Calculated properties

Compound, Theory, Remark, Segregation energy relative to the same defect in bulk TiN (negative = favourable) [eV]
diffusion of the interstitial Cu along the Σ3 (111)[1-10] symmetric tilt grain boundary in rock-salt TiN, r²SCAN, not checked against measurements, -0.15